Calculated properties

r²SCAN run on Pa2Rh6B (P-3m1) finished: formation enthalpy = -0.9 eV/atom
HSE06+D3 run on thallium nitrite (Amm2) finished: formation enthalpy = -0.4 eV/atom; vs experimental value: TlNO2 (cubic, Pm-3m): formation enthalpy = -142 kJ/mol (298 K)